Computed values

As3N5 (C2/c), on the lattice of P3N5 | revPBE0 | calculated smallest direct gap: 5.095 eV